Relaxed structures from a DFT study of Si on Al's site at the perfect basal screw dislocation in AlN (P63mc)

They can include metastable forms and reference structures, such as a clean host or a free molecule. Learned potentials proposed many of the starting structures, and made any amorphous part.

The defect in the perfect supercell (Al287N288Si, charge +1), relaxed in r2SCAN:
576
Lattice="16.144 -14.9349 0 16.144 14.9349 0 0 0 12.4276" pbc="T T T"
N 17.938 -13.166 0
Al 14.345 -12.459 0
N 14.354 -10.567 0
N 19.718 -10.584 0
Al 12.557 -9.972 0
Al 17.938 -9.96 0
N 12.561 -8.074 0
N 17.937 -8.072 0
N 23.315 -8.075 0
Al 8.973 -7.485 0
Al 14.353 -7.482 0
Al 19.731 -7.476 0
N 8.972 -5.584 0
N 14.354 -5.585 0
N 19.731 -5.581 0
N 25.109 -5.584 0
Al 7.18 -4.998 0
Al 12.559 -4.994 0
Al 17.938 -4.988 0
Al 23.316 -4.994 0
N 7.175 -3.096 0
N 12.558 -3.094 0
N 17.938 -3.09 0
N 23.318 -3.094 0
N 28.701 -3.096 0
Al 3.574 -2.534 0
Al 8.972 -2.508 0
Al 14.351 -2.502 0
Al 19.731 -2.5 0
Al 25.11 -2.506 0
N 3.476 -0.58 0
N 8.962 -0.607 0
N 14.35 -0.602 0
N 19.732 -0.601 0
N 25.115 -0.606 0
N 30.496 -0.611 0
Si 1.794 -0.012 0
Al 7.174 -0.016 0
Al 12.556 -0.015 0
Al 17.938 -0.012 0
Al 23.319 -0.015 0
Al 28.693 -0.019 0
N 7.17 1.881 0
N 12.554 1.885 0
N 17.938 1.889 0
N 23.321 1.885 0
N 28.705 1.879 0
Al 3.604 2.465 0
Al 8.969 2.473 0
Al 14.349 2.475 0
Al 19.732 2.476 0
Al 25.114 2.473 0
N 8.964 4.371 0
N 14.348 4.376 0
N 19.732 4.378 0
N 25.116 4.373 0
Al 7.173 4.963 0
Al 12.554 4.962 0
Al 17.938 4.963 0
Al 23.322 4.962 0
N 12.554 6.864 0
N 17.938 6.868 0
N 23.322 6.864 0
Al 19.735 7.447 0
Al 8.966 7.451 0
Al 14.347 7.451 0
N 14.349 9.357 0
N 19.734 9.352 0
Al 12.551 9.937 0
Al 17.938 9.915 0
N 17.938 11.82 0
Al 14.344 12.422 0
N 17.048 -10.584 1.543
N 4.479 -3.086 1.547
N 0.953 -0.58 1.458
N 6.256 -0.608 1.543
Al 31.381 -0.013 1.539
Al 17.048 12.402 1.541
N 15.252 -13.059 1.55
Al 17.033 -12.471 1.568
N 11.664 -10.565 1.554
Al 15.249 -9.973 1.552
Al 20.625 -9.973 1.554
N 9.87 -8.074 1.554
N 15.253 -8.078 1.553
N 20.624 -8.078 1.551
Al 11.663 -7.483 1.554
Al 17.041 -7.476 1.554
Al 22.419 -7.483 1.553
N 6.279 -5.581 1.554
N 11.663 -5.584 1.553
N 17.042 -5.581 1.553
N 22.419 -5.585 1.553
Al 9.87 -4.996 1.554
Al 15.248 -4.99 1.553
Al 20.627 -4.99 1.554
Al 26.005 -4.996 1.553
N 9.867 -3.095 1.553
N 15.248 -3.092 1.553
N 20.627 -3.092 1.554
N 26.009 -3.096 1.553
Al 6.28 -2.511 1.551
Al 11.662 -2.505 1.554
Al 17.041 -2.5 1.554
Al 22.421 -2.503 1.554
Al 27.8 -2.509 1.554
N 11.657 -0.605 1.553
N 17.041 -0.601 1.554
N 22.423 -0.604 1.554
N 27.807 -0.608 1.554
Al 4.476 -0.013 1.569
Al 9.865 -0.017 1.553
Al 15.247 -0.013 1.554
Al 20.629 -0.013 1.554
Al 26.009 -0.017 1.554
N 4.477 1.875 1.552
N 9.862 1.882 1.553
N 15.246 1.887 1.554
N 20.63 1.887 1.554
N 26.013 1.882 1.553
Al 6.281 2.473 1.554
Al 11.658 2.473 1.553
Al 17.04 2.476 1.554
Al 22.424 2.474 1.554
Al 27.803 2.472 1.554
N 6.271 4.368 1.552
N 11.656 4.374 1.553
N 17.04 4.378 1.554
N 22.425 4.375 1.554
Al 9.863 4.962 1.554
Al 15.245 4.962 1.554
Al 20.63 4.962 1.554
Al 26.012 4.962 1.554
N 9.862 6.861 1.553
N 15.245 6.865 1.553
N 20.631 6.865 1.554
Al 11.655 7.45 1.554
Al 17.039 7.447 1.555
Al 22.426 7.45 1.554
N 11.657 9.351 1.554
N 17.039 9.352 1.555
Al 15.245 9.936 1.554
Al 20.631 9.936 1.553
N 15.255 11.849 1.552
N 17.939 -13.06 3.103
Al 14.349 -12.462 3.11
N 14.356 -10.567 3.105
N 19.73 -10.567 3.107
Al 12.559 -9.973 3.107
Al 17.939 -9.974 3.106
N 12.561 -8.075 3.107
N 17.936 -8.078 3.104
N 23.314 -8.075 3.106
Al 8.973 -7.485 3.107
Al 14.353 -7.482 3.107
Al 19.73 -7.482 3.106
N 8.971 -5.584 3.107
N 14.353 -5.584 3.106
N 19.73 -5.585 3.106
N 25.11 -5.585 3.107
Al 7.179 -4.997 3.108
Al 12.559 -4.994 3.107
Al 17.938 -4.989 3.108
Al 23.316 -4.994 3.107
N 7.173 -3.094 3.105
N 12.557 -3.094 3.107
N 17.938 -3.091 3.107
N 23.318 -3.094 3.107
N 28.703 -3.094 3.106
Al 3.591 -2.513 3.111
Al 8.971 -2.508 3.106
Al 14.351 -2.502 3.107
Al 19.731 -2.501 3.107
Al 25.111 -2.506 3.107
N 3.586 -0.611 3.106
N 8.962 -0.607 3.104
N 14.349 -0.603 3.107
N 19.732 -0.602 3.107
N 25.115 -0.606 3.107
N 30.515 -0.609 3.095
Al 1.81 -0.014 3.11
Al 7.171 -0.02 3.104
Al 12.556 -0.015 3.107
Al 17.938 -0.012 3.107
Al 23.32 -0.015 3.107
Al 28.705 -0.02 3.104
N 7.169 1.878 3.105
N 12.554 1.885 3.107
N 17.938 1.888 3.107
N 23.322 1.885 3.107
N 28.706 1.879 3.106
Al 3.59 2.476 3.112
Al 8.967 2.471 3.107
Al 14.349 2.474 3.107
Al 19.732 2.475 3.107
Al 25.114 2.472 3.107
N 8.963 4.37 3.106
N 14.348 4.376 3.107
N 19.732 4.376 3.107
N 25.117 4.372 3.107
Al 7.172 4.962 3.107
Al 12.554 4.962 3.107
Al 17.938 4.962 3.108
Al 23.322 4.962 3.107
N 12.554 6.863 3.107
N 17.939 6.866 3.108
N 23.323 6.863 3.107
Al 14.347 7.45 3.107
Al 8.965 7.451 3.107
Al 19.733 7.45 3.107
N 14.349 9.354 3.106
N 19.731 9.357 3.106
Al 12.552 9.938 3.107
Al 17.937 9.936 3.108
N 17.935 11.85 3.1
Al 14.35 12.423 3.108
N 0.898 -0.609 4.644
N 15.25 -13.056 4.659
Al 17.04 -12.463 4.664
N 11.665 -10.565 4.66
N 17.043 -10.568 4.658
Al 15.248 -9.972 4.661
Al 20.628 -9.971 4.662
N 9.87 -8.074 4.66
N 15.249 -8.075 4.66
N 20.625 -8.075 4.66
Al 11.663 -7.484 4.66
Al 17.041 -7.482 4.66
Al 22.42 -7.482 4.66
N 6.28 -5.583 4.66
N 11.663 -5.584 4.66
N 17.042 -5.584 4.66
N 22.42 -5.584 4.66
Al 9.869 -4.996 4.66
Al 15.249 -4.992 4.66
Al 20.627 -4.992 4.66
Al 26.006 -4.996 4.66
N 4.484 -3.097 4.66
N 9.866 -3.095 4.66
N 15.248 -3.093 4.66
N 20.628 -3.093 4.66
N 26.01 -3.095 4.66
Al 6.281 -2.51 4.661
Al 11.661 -2.505 4.66
Al 17.041 -2.501 4.661
Al 22.421 -2.504 4.66
Al 27.802 -2.509 4.66
N 6.275 -0.609 4.659
N 11.657 -0.605 4.659
N 17.041 -0.602 4.66
N 22.424 -0.604 4.661
N 27.812 -0.608 4.658
Al 4.487 -0.02 4.665
Al 9.864 -0.018 4.659
Al 15.247 -0.013 4.661
Al 20.629 -0.013 4.661
Al 26.012 -0.018 4.66
Al 31.391 -0.017 4.66
N 4.482 1.878 4.66
N 9.862 1.882 4.66
N 15.246 1.887 4.66
N 20.63 1.887 4.661
N 26.014 1.882 4.66
Al 6.279 2.471 4.661
Al 11.658 2.472 4.66
Al 17.04 2.475 4.66
Al 22.424 2.474 4.661
Al 27.805 2.471 4.66
N 6.275 4.369 4.66
N 11.656 4.373 4.66
N 17.04 4.377 4.66
N 22.425 4.375 4.66
Al 9.863 4.961 4.66
Al 15.245 4.963 4.66
Al 20.63 4.963 4.66
Al 26.013 4.961 4.66
N 9.861 6.861 4.66
N 15.246 6.865 4.66
N 20.63 6.865 4.66
Al 11.656 7.45 4.66
Al 22.426 7.449 4.661
Al 17.04 7.45 4.661
N 11.657 9.351 4.66
N 17.041 9.355 4.66
Al 15.244 9.936 4.661
Al 20.632 9.935 4.662
N 15.247 11.839 4.66
Al 17.038 12.422 4.66
N 17.937 -13.06 6.214
Al 14.35 -12.462 6.214
N 14.354 -10.565 6.214
N 19.73 -10.567 6.214
Al 12.558 -9.973 6.214
Al 17.938 -9.971 6.214
N 12.56 -8.075 6.214
N 17.937 -8.075 6.214
N 23.315 -8.075 6.214
Al 8.973 -7.485 6.214
Al 14.352 -7.482 6.214
Al 19.731 -7.481 6.214
N 8.972 -5.585 6.214
N 14.353 -5.584 6.214
N 19.731 -5.583 6.214
N 25.11 -5.584 6.214
Al 7.179 -4.998 6.214
Al 12.559 -4.994 6.214
Al 17.938 -4.991 6.214
Al 23.317 -4.994 6.214
N 7.176 -3.097 6.214
N 12.557 -3.094 6.214
N 17.937 -3.093 6.214
N 23.319 -3.094 6.214
N 28.701 -3.096 6.214
Al 3.589 -2.512 6.214
Al 8.972 -2.508 6.214
Al 14.351 -2.503 6.214
Al 19.731 -2.502 6.214
Al 25.112 -2.506 6.214
N 3.584 -0.611 6.214
N 8.967 -0.608 6.214
N 14.349 -0.603 6.214
N 19.732 -0.603 6.214
N 25.118 -0.606 6.214
N 30.5 -0.609 6.214
Al 1.793 -0.023 6.214
Al 7.177 -0.02 6.214
Al 12.555 -0.016 6.214
Al 17.938 -0.013 6.214
Al 23.321 -0.016 6.214
Al 28.702 -0.019 6.214
N 7.172 1.88 6.214
N 12.554 1.884 6.214
N 17.938 1.888 6.214
N 23.322 1.885 6.214
N 28.705 1.88 6.214
Al 3.588 2.471 6.214
Al 8.968 2.471 6.214
Al 14.348 2.474 6.214
Al 19.732 2.475 6.214
Al 25.116 2.472 6.214
N 8.965 4.371 6.214
N 14.348 4.376 6.214
N 19.732 4.377 6.214
N 25.117 4.372 6.214
Al 7.173 4.962 6.214
Al 12.553 4.961 6.214
Al 17.938 4.963 6.214
Al 23.323 4.961 6.214
N 12.553 6.862 6.214
N 17.938 6.866 6.214
N 23.323 6.862 6.214
Al 14.347 7.449 6.214
Al 19.733 7.449 6.214
Al 8.966 7.451 6.214
N 14.348 9.351 6.214
N 19.732 9.353 6.214
Al 12.553 9.937 6.214
Al 17.938 9.937 6.214
N 17.937 11.842 6.214
Al 14.348 12.424 6.214
N 15.25 -13.056 7.768
Al 17.04 -12.463 7.764
N 11.665 -10.565 7.768
N 17.043 -10.568 7.77
Al 15.248 -9.972 7.767
Al 20.628 -9.971 7.766
N 9.87 -8.074 7.768
N 15.249 -8.075 7.768
N 20.625 -8.075 7.768
Al 11.663 -7.484 7.767
Al 17.041 -7.482 7.768
Al 22.42 -7.482 7.767
N 6.28 -5.583 7.768
N 11.663 -5.584 7.768
N 17.042 -5.584 7.768
N 22.42 -5.584 7.767
Al 9.87 -4.996 7.767
Al 15.249 -4.992 7.767
Al 20.627 -4.992 7.767
Al 26.006 -4.996 7.767
N 4.484 -3.097 7.768
N 9.866 -3.095 7.768
N 15.248 -3.093 7.767
N 20.628 -3.093 7.767
N 26.01 -3.095 7.768
Al 6.281 -2.51 7.767
Al 11.661 -2.505 7.768
Al 17.041 -2.501 7.767
Al 22.421 -2.504 7.767
Al 27.802 -2.509 7.767
N 0.898 -0.609 7.784
N 6.275 -0.609 7.769
N 11.657 -0.605 7.768
N 17.041 -0.602 7.767
N 22.424 -0.604 7.767
N 27.812 -0.608 7.77
Al 4.487 -0.02 7.762
Al 9.864 -0.018 7.768
Al 15.247 -0.013 7.767
Al 20.629 -0.013 7.767
Al 26.012 -0.018 7.768
Al 31.391 -0.017 7.767
N 4.482 1.878 7.768
N 9.862 1.882 7.768
N 15.246 1.887 7.767
N 20.63 1.887 7.767
N 26.014 1.882 7.768
Al 6.279 2.471 7.766
Al 11.658 2.472 7.767
Al 17.04 2.475 7.767
Al 22.424 2.474 7.767
Al 27.805 2.471 7.768
N 6.275 4.369 7.768
N 11.656 4.373 7.768
N 17.04 4.377 7.767
N 22.425 4.375 7.767
Al 9.863 4.961 7.767
Al 15.245 4.963 7.767
Al 20.63 4.963 7.767
Al 26.013 4.961 7.768
N 9.861 6.861 7.767
N 15.246 6.865 7.768
N 20.63 6.865 7.768
Al 11.656 7.45 7.767
Al 17.04 7.45 7.767
Al 22.426 7.449 7.767
N 11.657 9.351 7.768
N 17.041 9.355 7.768
Al 15.244 9.936 7.766
Al 20.632 9.935 7.766
N 15.247 11.839 7.768
Al 17.038 12.422 7.767
N 17.939 -13.06 9.325
Al 14.349 -12.462 9.318
N 14.356 -10.567 9.323
N 19.73 -10.567 9.321
Al 12.559 -9.973 9.321
Al 17.939 -9.974 9.322
N 12.561 -8.075 9.321
N 17.936 -8.078 9.324
N 23.314 -8.075 9.321
Al 8.973 -7.485 9.321
Al 14.353 -7.482 9.321
Al 19.73 -7.482 9.321
N 8.971 -5.584 9.321
N 14.353 -5.584 9.322
N 19.73 -5.585 9.321
N 25.11 -5.585 9.321
Al 7.179 -4.997 9.32
Al 12.559 -4.994 9.321
Al 17.938 -4.989 9.32
Al 23.316 -4.994 9.321
N 7.173 -3.094 9.323
N 12.557 -3.094 9.321
N 17.938 -3.091 9.321
N 23.318 -3.094 9.321
N 28.703 -3.094 9.322
Al 3.591 -2.513 9.317
Al 8.971 -2.508 9.322
Al 14.351 -2.502 9.321
Al 19.731 -2.501 9.32
Al 25.111 -2.506 9.32
N 3.586 -0.611 9.321
N 8.962 -0.607 9.324
N 14.349 -0.603 9.321
N 19.732 -0.602 9.32
N 25.115 -0.606 9.32
N 30.515 -0.609 9.332
Al 1.81 -0.014 9.318
Al 7.171 -0.02 9.323
Al 12.556 -0.015 9.321
Al 17.938 -0.012 9.32
Al 23.32 -0.015 9.32
Al 28.704 -0.02 9.323
N 7.169 1.878 9.323
N 12.554 1.885 9.321
N 17.938 1.888 9.321
N 23.322 1.885 9.321
N 28.707 1.879 9.322
Al 3.59 2.476 9.316
Al 8.967 2.471 9.321
Al 14.349 2.474 9.321
Al 19.732 2.475 9.32
Al 25.114 2.472 9.32
N 8.963 4.37 9.321
N 14.348 4.376 9.321
N 19.732 4.376 9.321
N 25.117 4.372 9.321
Al 7.172 4.962 9.321
Al 12.554 4.962 9.32
Al 17.938 4.962 9.32
Al 23.322 4.962 9.321
N 12.554 6.863 9.321
N 17.939 6.866 9.32
N 23.323 6.863 9.321
Al 14.347 7.45 9.321
Al 8.965 7.451 9.321
Al 19.733 7.45 9.321
N 14.349 9.354 9.322
N 19.731 9.357 9.322
Al 12.552 9.938 9.321
Al 17.937 9.936 9.32
N 17.935 11.85 9.328
Al 14.35 12.423 9.319
N 15.253 -13.06 10.878
Al 17.033 -12.471 10.86
N 11.664 -10.565 10.874
N 17.048 -10.584 10.885
Al 15.249 -9.974 10.876
Al 20.625 -9.973 10.874
N 9.87 -8.074 10.874
N 15.252 -8.078 10.875
N 20.624 -8.078 10.877
Al 11.663 -7.483 10.874
Al 17.041 -7.476 10.873
Al 22.419 -7.483 10.874
N 6.279 -5.581 10.874
N 11.663 -5.584 10.874
N 17.042 -5.581 10.874
N 22.419 -5.585 10.874
Al 9.87 -4.996 10.874
Al 15.248 -4.99 10.874
Al 20.627 -4.99 10.874
Al 26.005 -4.996 10.874
N 4.479 -3.086 10.88
N 9.867 -3.095 10.874
N 15.248 -3.092 10.874
N 20.627 -3.092 10.874
N 26.009 -3.096 10.874
Al 6.281 -2.512 10.876
Al 11.662 -2.505 10.874
Al 17.041 -2.5 10.874
Al 22.421 -2.503 10.874
Al 27.8 -2.509 10.874
N 6.256 -0.608 10.885
N 11.657 -0.605 10.875
N 17.041 -0.601 10.874
N 22.423 -0.604 10.874
N 27.807 -0.608 10.874
Al 4.477 -0.013 10.858
Al 9.865 -0.017 10.875
Al 15.247 -0.013 10.874
Al 20.629 -0.013 10.874
Al 26.009 -0.017 10.874
Al 31.381 -0.013 10.889
N 4.477 1.875 10.876
N 9.862 1.882 10.875
N 15.246 1.887 10.874
N 20.63 1.887 10.874
N 26.013 1.882 10.874
Al 6.281 2.473 10.874
Al 11.658 2.473 10.874
Al 17.041 2.476 10.874
Al 22.424 2.474 10.874
Al 27.803 2.472 10.874
N 6.271 4.368 10.876
N 11.656 4.374 10.874
N 17.04 4.378 10.874
N 22.425 4.375 10.874
Al 9.863 4.962 10.874
Al 15.245 4.962 10.874
Al 20.63 4.962 10.874
Al 26.012 4.962 10.874
N 9.862 6.861 10.874
N 15.245 6.865 10.874
N 20.631 6.865 10.873
Al 11.655 7.45 10.874
Al 17.039 7.447 10.872
Al 22.426 7.45 10.874
N 11.657 9.351 10.874
N 17.039 9.352 10.872
Al 15.245 9.936 10.873
Al 20.631 9.936 10.874
N 15.255 11.849 10.876
Al 17.047 12.401 10.887
N 0.953 -0.58 10.97
